[vdW-DF2] Hg3S2Se [Cc], (010) surface, 19.0 Å film: theoretical lowest direct band-gap energy E_dir = 0.233 eV
[rVV10] Te2BiAsCl2 [Cm]: formation enthalpy = -0.56 eV per atom
[PBEsol] GaMn8Ti3 [P3m1]: density of states within about 0.4 eV of the Fermi energy = 1.121 states/eV per atom
[PBEsol] PtBi2 [Pnnm]: formation enthalpy = -0.24 eV per atom